When an In dangling bond (backed by two P and one O) with Si in place of the In near the interface of Al2O3 on In-terminated InP(001) (interface 2: InP(001)/Al2O3, lower InP face, cation termination, 0.3 Å into InP) is calculated with DFT-r2SCAN (remark: one site in one model; one charge is only metastable; the defect moves or rebonds away from this site; a nearby site is lower; a lower state of another sort isn't counted; the same calculation in HSE06 missed its lab check), the thermodynamic charge-state transition energy (+1/0) from the valence band top of InP is 2.57 eV.